Computed values

Calculations on VFe3 (space group Pm-3m) with SevenNet-0 (machine-learned potential) yield a longitudinal wave velocity of the polycrystalline aggregate of 5.377 km s⁻¹, a polycrystalline shear wave velocity of 2.577 km s⁻¹ and a Debye temperature from elastic wave velocities of 386.2 K.
With PET-MAD-S 1.6 (machine-learned potential), we obtain for LiTaIrAl (space group F-43m) a longitudinal wave velocity of the polycrystalline aggregate of 5.141 km s⁻¹, a polycrystalline shear wave velocity of 2.819 km s⁻¹ and a Debye temperature from elastic wave velocities of 384.5 K.
With PET-OMAD-S (machine-learned potential), we obtain for TiVW2 (space group F-43m) a longitudinal wave velocity of the polycrystalline aggregate of 4.597 km s⁻¹, a polycrystalline shear wave velocity of 1.974 km s⁻¹ and a Debye temperature from elastic wave velocities of 269.2 K.
With DFT-PBEsol, we obtain for Sr4H5F3 (space group P-43m) a longitudinal wave velocity of the polycrystalline aggregate of 5.031 km s⁻¹, a polycrystalline shear wave velocity of 2.898 km s⁻¹ and a Debye temperature from elastic wave velocities of 379.6 K.
Calculations on Ru2Ni2Co (space group Immm) with DFT-PBEsol yield a longitudinal wave velocity of the polycrystalline aggregate of 6.490 km s⁻¹, a polycrystalline shear wave velocity of 3.527 km s⁻¹ and a Debye temperature from elastic wave velocities of 518.0 K.
Calculations on Ti3MoCN (space group Imm2) with DFT-PBEsol yield a longitudinal wave velocity of the polycrystalline aggregate of 7.605 km s⁻¹, a polycrystalline shear wave velocity of 4.247 km s⁻¹ and a Debye temperature from elastic wave velocities of 606.0 K.
With DFT-PBEsol, we obtain for half-Heusler NaCdAs a longitudinal wave velocity of the polycrystalline aggregate of 3.944 km s⁻¹, a polycrystalline shear wave velocity of 2.245 km s⁻¹ and a Debye temperature from elastic wave velocities of 261.0 K.
With DFT-PBEsol, we obtain for RhAuAg4 (space group Pmmm) a longitudinal wave velocity of the polycrystalline aggregate of 4.039 km s⁻¹, a polycrystalline shear wave velocity of 1.860 km s⁻¹ and a Debye temperature from elastic wave velocities of 246.8 K.